First-principles data

Formula  Symmetry  Method  Remark  Formation energy per atom [eV/atom]
CGeSi3  R-3m  r²SCAN+SOC  doubtful: it includes the strain energy of another functional's geometry  0.39
ordered Si0.5Sn0.5  I2_13  HSE06 hybrid DFT  doubtful: it includes the strain energy of another functional's geometry  0.39
Ru-Co compound Ru3Co5  Pmm2  BEEF-vdW  doubtful: it includes the strain energy of another functional's geometry  0.11
ordered LaAs0.5Sb0.5  P6_3/mmc  HSE06 hybrid DFT  doubtful: it includes the strain energy of another functional's geometry  -1.58
Hf2TiGe2  C2/m  r2SCAN meta-GGA  -  -0.62
cesium rhodium oxide Cs4RhO4  C2/m  SevenNet-l3i5 (machine-learned potential)  -  -1.09
vacancy-ordered double perovskite Rb2SnBr6  Fm-3m  optB88-vdW  doubtful: it includes the strain energy of another functional's geometry  -1.52
Sr2Nb2O7  Cmc21  r2SCAN meta-GGA  -  -3.25